Simulation summary

We ran HSE06 on r²SCAN+rVV10 geometries on monolayer CuYP2S6 with a CuInP2S6-type structure (uniform polarization reversal at fixed lattice) (remark: not checked against measurements; not at this method's own saddle) and found that its switching barrier is 145.72 meV per 10-atom cell.